We ran GGA-PBEsol on a substitutional Nb impurity at the Zr site in monoclinic CaY2ZrP4 [P2/m] (substituted fraction x = 1/4) and found that its average DOS within approximately ±0.4 eV of the Fermi level is 0.196 states/eV per atom. When monoclinic ordered PbS0.5Te0.5 (001) [C2/m] (7.2-Å-thick slab) is calculated with r2SCAN+rVV10, the CBM depth below vacuum is 3.9 eV. We ran r2SCAN+rVV10 on a substitutional Ni impurity at the Pt site in tetragonal RuPt [P4/nmm] (substituted fraction x = 1/16) and found that its substitution energy E_sub is 0.3 eV. When tetragonal TiMn2Ga5 (100) [I4/mmm] (5.7-Å-thick slab) is calculated with r²SCAN (remark: doubtful: the cells may be in different spin or electronic states, so their differences needn't come from the stated change), the average DOS within approximately ±0.2 eV of the Fermi level is 0.476 states/eV per atom and the spin polarisation near the Fermi level is -18.98 %. When rhombohedral CsSr2O6I [R3] is calculated with SevenNet-0 (machine-learned potential), the average volume per atom is 18 Å3/atom. We ran GGA-PBEsol on monoclinic Er2Si2O7 (110) [C2/m] (5.3-Å-thick slab) and found that its CBM depth below vacuum is 5.5 eV. When Bi substituting for Si in Ca2GeSiN4 [I-4] (1 in 4) is calculated with vdW-DF, the net magnetic moment of the simulation cell (spin only) is 1 μ_B and the highest spin moment of any atom is 0.196 μ_B. When monoclinic FeBi2F8 (010) [C2/m] (11.0-Å-thick slab) is calculated with r²SCAN, the IP is 4.1 eV. We ran r²SCAN on rhombohedral Sc4Zn3Si [R-3m] and found that its calculated electronic band gap is 0.0 eV. We ran revTPSS on rhombohedral CsTlO2 [R-3m] (remark: doubtful) and found that its directional harmonic mean hole mass ⟨1/m_h*⟩⁻¹ is 1.090 m_0. When the (110) surface of GeTe2 [I-42d] (16.4 Å film) is calculated with GGA-PBEsol, the surface energy σ is 0.4 J/m2. We ran r²SCAN on BaCa3Pd2O6 [C2] and found that its average volume per atom is 14 Å3/atom.